Computed values

| formula | space group | system | theory | remark | result |
|---|---|---|---|---|---|
| orthorhombic potassium sulfate | - | free holes | HSE06+SOC | The holes are so heavy that they may hop rather than move in bands, which the calculation assumes | maximum PF/τ at 300 K 7.9 ×10¹⁰ W/(m K² s); maximum PF/τ at 600 K 10 ×10¹⁰ W/(m K² s); maximum PF/τ at 900 K 9.2 ×10¹⁰ W/(m K² s) |
| α-cobalt metavanadate | - | - | r2SCAN+U | - | mass-specific isochoric heat capacity at 298 K 0.635 J/g·K |
| Ni3Si | Pm-3m | - | r2SCAN meta-GGA | - | plasma frequency 2.0 eV; rms electron speed at EF 0.16 ×10⁶ m/s; total DOS at the Fermi level (both spins) 0.59 per eV per atom; electron-phonon coupling strength 0.13; transport e-ph coupling strength (λtr) 0.15; energy below which phonons contribute 50% of the transport coupling constant λtr 19 meV |
| K4BeAs2 | R-3m | mobile electrons | r2SCAN+SOC | - | maximum PF/τ at 300 K 2.2 ×10¹⁰ W/(m K² s); maximum PF/τ at 600 K 6.1 ×10¹⁰ W/(m K² s); maximum PF/τ at 900 K 11 ×10¹⁰ W/(m K² s) |
| Ba2AuBi | Fm-3m | - | r2SCAN+rVV10 | without LO-TO splitting | ω_max(Γ) 86 cm⁻¹ |
| SrGaAs | Pnma | free holes | HSE06+SOC | - | thermopower at 600 K for a doping level of 1e+18 cm⁻³ 23 μV K⁻¹; thermopower at 600 K for a doping level of 1e+19 cm⁻³ 30 μV K⁻¹; thermopower at 600 K for a doping level of 1e+20 cm⁻³ 71 μV K⁻¹; thermopower at 600 K for a doping level of 1e+21 cm⁻³ 24 μV K⁻¹ |
| MgP2 | Cmce | - | r2SCAN meta-GGA | - | average vibrational frequency of the magnesium atoms 208 cm⁻¹; average vibrational frequency of the phosphorus atoms 278 cm⁻¹ |
| Ag2TiI6O18 | R-3 | - | r2SCAN meta-GGA | - | average on-site harmonic force constant for silver 25 N/m; average on-site harmonic force constant for titanium 302 N/m; average on-site harmonic force constant for iodine 543 N/m; average on-site harmonic force constant for oxygen 204 N/m |
| monoclinic silicon pyrophosphate | - | - | r2SCAN meta-GGA | - | maximum phonon frequency 1324 cm⁻¹; ωLO,max at Γ 1318 cm⁻¹; mean phonon frequency 588 cm⁻¹; θD (from mean phonon frequency) 1129 K; width of the largest phonon bandgap 205 cm⁻¹; E_ZPE 109.4 meV atom⁻¹ |
| In5SnSb3Te | P1 | mobile electrons | HSE06+SOC | - | thermopower at 600 K for a doping level of 1e+18 cm⁻³ -108 μV K⁻¹; thermopower at 600 K for a doping level of 1e+19 cm⁻³ -60 μV K⁻¹ |
| SrNiSi2O6 | C2/c | - | r2SCAN+U | - | single-axis rms displacement u_rms (Sr, 298 K) 0.082 Å; single-axis rms displacement u_rms (Ni, 298 K) 0.068 Å; single-axis rms displacement u_rms (Si, 298 K) 0.062 Å; single-axis rms displacement u_rms (O, 298 K) 0.079 Å |
| rutile magnesium fluoride | P42/mnm | mobile electrons | r2SCAN+SOC | - | thermopower at 900 K for a doping level of 1e+18 cm⁻³ -556 μV K⁻¹; thermopower at 900 K for a doping level of 1e+19 cm⁻³ -359 μV K⁻¹; thermopower at 900 K for a doping level of 1e+20 cm⁻³ -174 μV K⁻¹ |
| Zn2InSbO6 | R3 | holes | r2SCAN+SOC | - | thermopower at 900 K for a doping level of 1e+18 cm⁻³ 878 μV K⁻¹; thermopower at 900 K for a doping level of 1e+19 cm⁻³ 680 μV K⁻¹; thermopower at 900 K for a doping level of 1e+20 cm⁻³ 482 μV K⁻¹; thermopower at 900 K for a doping level of 1e+21 cm⁻³ 284 μV K⁻¹ |
| BaGa2B2O7 | Cmcm | - | r2SCAN meta-GGA | - | s11(0 K) 10.3 1/TPa; s22(0 K) 7.17 1/TPa; s33(0 K) 9.26 1/TPa; s12(0 K) -4.03 1/TPa; s13(0 K) -2.03 1/TPa; s23(0 K) -1.31 1/TPa |
| Ga2(SeO4)3 (gallium selenate) | R-3 | - | r2SCAN meta-GGA | - | frequency of the strongest IR mode 872 cm⁻¹; integrated molar absorption coefficient of the strongest IR band 1976 km/mol; IR intensity summed over all modes 9564 km/mol; highest polar LO phonon frequency 1009 cm⁻¹ |
| AgAl2O2(PO4) | C2/c | - | r2SCAN meta-GGA | has imaginary modes | frequency of the most unstable phonon mode -22 cm⁻¹; maximum phonon frequency 1199 cm⁻¹; ωLO,max at Γ 1199 cm⁻¹ |
| MgZnSn2As4 | I-4 | - | r2SCAN+rVV10 and r2SCAN | - | average ion-clamped dielectric constant 11.55 |
| Cd2Sn2SbP3 | C2 | - | r2SCAN+rVV10 and r2SCAN | - | Fröhlich α (electrons) 0.064; electron polaron binding energy 2.2 meV; effective mass of the electron polaron 0.051 m₀; dimensionless Fröhlich hole–phonon coupling constant 0.146; hole polaron binding energy 5.0 meV; mean polar LO phonon energy 34 meV |
| CaNb2O3(PO4)2 | C2/c | - | r2SCAN meta-GGA | - | electronic part of the relative permittivity (εel) 3.87; ionic permittivity 17.6; n 1.97; n_max − n_min 0.087; R (below Eg) 0.106; electronic polarizability 24.6 Å³ per formula unit |
| MnSiF6 (manganese fluorosilicate) | R-3 | - | r2SCAN+U and HSE06 | - | highest polar LO phonon frequency 846 cm⁻¹ |
| defect chalcopyrite manganese gallium selenide | - | - | r2SCAN meta-GGA | - | single-axis rms displacement u_rms (Mn, 0 K) 0.051 Å; single-axis rms displacement u_rms (Ga, 0 K) 0.045 Å; single-axis rms displacement u_rms (Se, 0 K) 0.044 Å |
| stannite copper zinc germanium sulfide | - | - | r2SCAN meta-GGA | - | average vibrational frequency of the copper atoms 121 cm⁻¹; average vibrational frequency of the zinc atoms 142 cm⁻¹; average vibrational frequency of the germanium atoms 202 cm⁻¹; average vibrational frequency of the sulfur atoms 278 cm⁻¹ |
| CuUO4 (copper uranate) | P21/c | - | r2SCAN meta-GGA | - | energy above the convex hull 9 meV atom⁻¹; cohesive energy per atom 5.86 eV per atom; calculated density 7.72 g/cc; heat of formation with spin-orbit effects included -2.446 eV per atom |
| Sr7Zr(BO3)6 | R-3 | mobile electrons | HSE06+SOC | - | thermopower at 900 K for a doping level of 1e+18 cm⁻³ -696 μV K⁻¹; thermopower at 900 K for a doping level of 1e+19 cm⁻³ -498 μV K⁻¹; thermopower at 900 K for a doping level of 1e+20 cm⁻³ -301 μV K⁻¹; thermopower at 900 K for a doping level of 1e+21 cm⁻³ -116 μV K⁻¹ |
| L12 TiIr3 | Pm-3m | Ir 4f core level, reference: iridium, in space group 225 | r2SCAN meta-GGA | - | core-level binding energy referenced to the Fermi level 60.14 eV; core-level shift -0.66 eV; core-level shift in the initial-state approximation -0.77 eV; screening contribution to ΔEB 0.10 eV |
| Gd2Be2GeO7 | P-421m | - | r2SCAN and HSE06 | - | static dielectric constant 12.2 |
| Cd3SeS2 | Fdd2 | - | r2SCAN+rVV10 and r2SCAN | - | maximum thickness-shear-mode (TSM) coupling coefficient k² 4.4 %; maximum effective transverse piezoelectric coefficient e31,f 0.34 C/m2; energy-harvesting figure of merit FOM_max 1.4 GPa |
| Cs2CdV2O6Cl2 | Cm | - | r2SCAN meta-GGA | - | 44 component of the elastic stiffness tensor in Voigt notation 16.0 GPa; 55 component of the elastic stiffness tensor in Voigt notation 12.8 GPa; 66 component of the elastic stiffness tensor in Voigt notation 18.4 GPa; 15 component of the elastic stiffness tensor in Voigt notation 3.8 GPa; 25 component of the elastic stiffness tensor in Voigt notation -2.6 GPa; 35 component of the elastic stiffness tensor in Voigt notation 0.5 GPa |
| Sc2S3 | C2/c | electrons | r2SCAN+SOC | - | thermopower at 600 K for a doping level of 1e+18 cm⁻³ -593 μV K⁻¹; thermopower at 600 K for a doping level of 1e+19 cm⁻³ -398 μV K⁻¹; thermopower at 600 K for a doping level of 1e+20 cm⁻³ -224 μV K⁻¹; thermopower at 600 K for a doping level of 1e+21 cm⁻³ -82 μV K⁻¹ |
| BiSc(BO3)2 | R-3 | - | r2SCAN meta-GGA | - | enthalpy of formation -2.63 eV per atom |
| SrMgNi(PO4)2 | P-1 | - | r2SCAN+U | - | single-axis rms displacement u_rms (Sr, 0 K) 0.041 Å; single-axis rms displacement u_rms (Mg, 0 K) 0.054 Å; single-axis rms displacement u_rms (Ni, 0 K) 0.040 Å; single-axis rms displacement u_rms (P, 0 K) 0.040 Å; single-axis rms displacement u_rms (O, 0 K) 0.057 Å |
| HgGeSe | P3m1 | - | r2SCAN+SOC | The undoped crystal's own electrons and holes change the coefficient by 10 μV/K or more up to 10¹⁹ per cm³ at 300 K, up to 10²⁰ at 600 K and up to 10²⁰ at 900 K, and the second set's often at heavier doping and lower temperature too. Those values, of which some even have their sign reversed, hang on the gap, and on giving electrons and holes the same relaxation time. r2SCAN usually makes a gap too narrow. HSE06 gives these bands a gap of 0.20 eV | relaxation-time-normalized electrical conductivity of the undoped crystal parallel to the a axis at 300 K 0.34 ×10¹⁸ per Ω m s; relaxation-time-normalized electrical conductivity of the undoped crystal parallel to the a axis at 600 K 2.3 ×10¹⁸ per Ω m s; relaxation-time-normalized electrical conductivity of the undoped crystal parallel to the a axis at 900 K 5.4 ×10¹⁸ per Ω m s; intrinsic c-axis conductivity per unit relaxation time (σc/τ) at T = 300 K 0.83 ×10¹⁸ per Ω m s; intrinsic c-axis conductivity per unit relaxation time (σc/τ) at T = 600 K 5.1 ×10¹⁸ per Ω m s; intrinsic c-axis conductivity per unit relaxation time (σc/τ) at T = 900 K 12 ×10¹⁸ per Ω m s |